Computed values

Q: What does LDA give for a two-dimensional crystal of zirconium telluride ZrTe2 (space group #186) (3 ML)?
A: The electronic DOS in a window of about ±0.2 eV centered on the Fermi energy is 0.328 states/eV per atom.

Q: What does HISS give for YNi4ZnSn2 (space group R-3m)?
A: The electronic DOS in a window of about ±0.2 eV centered on the Fermi energy is 0.393 states/eV per atom.

Task: estimate the BEEF-vdW result for a (010) slab of iron arsenide Fe5As (space group #65) (thickness t = 17.8 Å).
Answer: electronic DOS in a window of about ±0.2 eV centered on the Fermi energy 0.925 states/eV per atom, spin polarization P close to the Fermi level -19.16 % and largest on-site spin moment 2.634 μ_B

Q: What does SCAN+rVV10 give for a (001) slab of zirconium titanium nitride ZrTiN2 (space group #141) (thickness t = 8.8 Å)?
A: The electronic DOS in a window of about ±0.2 eV centered on the Fermi energy is 0.504 states/eV per atom.

Task: estimate the HSE06 result for a (110) slab of potassium sodium zinc fluoride K2NaZnF6 (space group #225) (thickness t = 5.9 Å).
Answer: electronic DOS in a window of about ±0.2 eV centered on the Fermi energy 0.411 states/eV per atom

Task: estimate the r²SCAN result for a (100) slab of TiNi4Cu3 intermetallic (space group #139) (thickness t = 3.6 Å).
Answer: electronic DOS in a window of about ±0.2 eV centered on the Fermi energy 0.660 states/eV per atom

Task: estimate the r²SCAN result for a (0001) slab of ZrZn3 intermetallic (space group #194) (thickness t = 8.6 Å).
Answer: electronic DOS in a window of about ±0.2 eV centered on the Fermi energy 0.471 states/eV per atom

Q: What does PBEsol give for Ta3Ru (space group Fm-3m)?
A: The electronic DOS in a window of about ±0.2 eV centered on the Fermi energy is 0.578 states/eV per atom and the average electron speed at the Fermi level is 5.269 10⁵ m/s.

Task: estimate the HSE06 result for a (11-20) slab of CaYPt4Sn2 intermetallic (space group #187) (thickness t = 6.8 Å) (remark: doubtful).
Answer: electronic DOS in a window of about ±0.2 eV centered on the Fermi energy 0.394 states/eV per atom

Q: What does HSE06 give for a (100) slab of Ca2Ag intermetallic (space group #139) (thickness t = 5.5 Å) (remark: doubtful)?
A: The electronic DOS in a window of about ±0.2 eV centered on the Fermi energy is 0.698 states/eV per atom.

Task: estimate the HSE06 result for the erbium ruthenium silicide ErRu2Si2 (space group #139).
Answer: electronic DOS in a window of about ±0.2 eV centered on the Fermi energy 0.368 states/eV per atom, spin polarization P close to the Fermi level -4.20 % and largest on-site spin moment 3.036 μ_B
Experimentally, it has an ordered moment of 6.6 μB (for Er).

Task: estimate the N12 result for the (001) surface of NiAu2Sn4 (space group C2/m) (17.3 Å film).
Answer: electronic DOS in a window of about ±0.2 eV centered on the Fermi energy 0.443 states/eV per atom

Q: What does r2SCAN+SOC give for the (101) surface of Ti5AlPb2 (space group I4/mcm) (11.6 Å film)?
A: The electronic DOS in a window of about ±0.2 eV centered on the Fermi energy is 1.147 states/eV per atom.

Q: What does BLYP give for the (100) surface of HfZrNb2Sn2 (space group I4mm) (8.0 Å film)?
A: The electronic DOS in a window of about ±0.2 eV centered on the Fermi energy is 1.269 states/eV per atom.

Task: estimate the HSE06 result for a (001) slab of Zr3Sn intermetallic (space group #63) (thickness t = 7.7 Å).
Answer: electronic DOS in a window of about ±0.2 eV centered on the Fermi energy 0.959 states/eV per atom

Task: estimate the r²SCAN result for a (001) slab of Au8Cu intermetallic (space group #139) (thickness t = 7.9 Å).
Answer: electronic DOS in a window of about ±0.2 eV centered on the Fermi energy 0.307 states/eV per atom

Q: What does PBEsol give for a (101) slab of La2Rh2Pd intermetallic (space group #127) (thickness t = 12.0 Å)?
A: The electronic DOS in a window of about ±0.2 eV centered on the Fermi energy is 0.474 states/eV per atom.

Task: estimate the optPBE-vdW result for a film with its surfaces parallel to the (110) planes of ScRu2Bi intermetallic (about 9 Å thick, with osmium in place of the outermost ruthenium).
Answer: electronic DOS in a window of about ±0.2 eV centered on the Fermi energy 0.824 states/eV per atom

Q: What does HSE06 give for Co2ScBSi (space group #107)?
A: The electronic DOS in a window of about ±0.2 eV centered on the Fermi energy is 0.264 states/eV per atom.

Q: What does PBEsol give for Hf3ZrFe4 intermetallic (space group #123) (remark: doubtful)?
A: The electronic DOS in a window of about ±0.2 eV centered on the Fermi energy is 0.459 states/eV per atom.

Task: estimate the HSE12s result for the (10-10) surface of Zr3Pt2AuAl3 (space group P-62m) (5.9 Å film).
Answer: electronic DOS in a window of about ±0.2 eV centered on the Fermi energy 0.458 states/eV per atom

Q: What does HSE06 give for La5Se4S (space group #139)?
A: The electronic DOS in a window of about ±0.2 eV centered on the Fermi energy is 0.464 states/eV per atom.

Q: What does HSE06 give for a (110) slab of RuAl8 intermetallic (space group #139) (thickness t = 11.9 Å)?
A: The electronic DOS in a window of about ±0.2 eV centered on the Fermi energy is 0.388 states/eV per atom.

Task: estimate the PBEsol result for the (11-20) surface of CrCdO6I (space group P312) (10.2 Å film) (remark: not the ground state).
Answer: electronic DOS in a window of about ±0.2 eV centered on the Fermi energy 0.242 states/eV per atom and spin polarization P close to the Fermi level 38.94 %